DFT results

- Hf2Ge [I4/mcm], Be substituting for Ge, 1 in 8: HSEsol density of states within about 0.4 eV of the Fermi energy 0.421 states/eV per atom
- Mg2Zn3Ga4 [Fmmm], (110) surface, 6.6 Å film: DFT-PBEsol (remark: doubtful: the cells may differ in a second way, such as a distortion that only some of them made, so their differences needn't come from the stated change) density of states within about 0.2 eV of the Fermi energy 0.429 states/eV per atom
- RuTi3(010) surface [No. 71], t_film = 6.7 Å: HSEsol (remark: doubtful: it includes the strain energy of another functional's geometry) surface energy 2.51 J/m^2
- SnZnAg2S3Te [No. 1], bismuth substituting for tellurium, 1 of 5 replaced: hybrid DFT (HSE06) computed HOMO-LUMO energy gap ΔE_HL 0.608 eV, cell spin magnetic moment 1 μ_B, largest on-site spin moment 0.287 μ_B
- CoNb2, (101)-oriented film, ~10 Å thick: SG4 density of states within about 0.2 eV of the Fermi energy 1.153 states/eV per atom
- CoAgCl3 [No. 36], atomically thin sheet, 1 monolayer: r2SCAN+D3(BJ) (remark: not the ground state) cleaving energy 0.22 J/m^2
- rhombohedral BiBaO3: hybrid DFT (HSE06) computed maximum gap around the Fermi energy 0.801 eV, computed HOMO-LUMO energy gap ΔE_HL 0.801 eV
- BaSrAl2 [Cmcm], (110) surface, 8.8 Å film: mBEEF density of states within about 0.2 eV of the Fermi energy 1.023 states/eV per atom
- β-MoB2 [No. 166], scandium substituting for molybdenum, 1 of 8 replaced: DFT (r2SCAN) density of states within about 0.4 eV of the Fermi energy 0.239 states/eV per atom
- Co3Fe13 [No. 123]: DFT (r2SCAN) stiffness matrix element C13 153.3 GPa, stiffness matrix element C33 274.5 GPa, stiffness matrix element C44 123.9 GPa, largest on-site spin moment 2.849 μ_B, Voigt-Reuss-Hill Poisson ratio ν_VRH 0.293, polycrystalline longitudinal sound velocity 6.269 km/s
- ordered V2Ge0.5Si0.5N [No. 187]: DFT (r2SCAN) volume 11.3 Å³ per atom
- Y6CSe5(010) surface [No. 12], t_film = 17.8 Å: DFT (r2SCAN) WF 2.77 eV
- PtY3Mg3Si2(10-10) surface [No. 189], t_film = 6.2 Å: PET-OMat-S (machine-learned potential) surface energy 1.22 J/m^2
- ordered Rb0.8K0.2H [No. 166]: DFT (r2SCAN) ΔE_f -0.26 eV per atom
- AlCuLu(10-10) surface [No. 189], t_film = 6.0 Å: r2SCAN+SOC (remark: doubtful: it includes the strain energy of another functional's geometry) surface energy 1.76 J/m^2
- NiCa2Si3 [No. 189]: DFT-PBEsol density of states within about 0.4 eV of the Fermi energy 0.378 states/eV per atom
- GeTe [No. 166]: r2SCAN+rVV10 density of states within about 0.4 eV of the Fermi energy 0.086 states/eV per atom
- Sc8As3Se4 [C2/m]: r2SCAN+D3(BJ)-ATM ΔE_f -1.66 eV per atom
- MgHg3ZnTe5 [R3m], (11-20) surface, 4.5 Å film: DFT (r2SCAN) ionisation energy 5.45 eV
- Zn4Au3PdBa2 [No. 115], neutral gold monovacancy (4-fold site), relative to the pure elements, supercell of 30 atoms: BEEF-vdW (remark: doubtful: it includes the strain energy of another functional's geometry) E_f 0.77 eV
- BaYNO [Pca21], (100) surface, 10.7 Å film: DFT-PBEsol ionisation energy 2.67 eV
- Ti3C2Si [P63/mmc], Nb substituting for Ti (3-fold site), 1 in 24: MACE-MPA-0 (machine-learned potential) energy of substitution 0.29 eV
- AlPd9V2 [No. 123], tantalum substituting for vanadium, 1 of 8 replaced: DFT (r2SCAN) density of states within about 0.4 eV of the Fermi energy 0.696 states/eV per atom, spin polarization near the Fermi level 39.31 %, cell spin magnetic moment 8.695 μ_B, largest on-site spin moment 1.669 μ_B
- 4H-ZnS [P63mc], C substituting for S (site 1 of 2), 1 in 16: hybrid DFT (HSE06) computed maximum gap around the Fermi energy 2.184 eV, computed HOMO-LUMO energy gap ΔE_HL 0.000 eV, largest on-site spin moment 0.640 μ_B [experiment: undoped ZnS (4H, P63mc): band gap = 3.85 eV]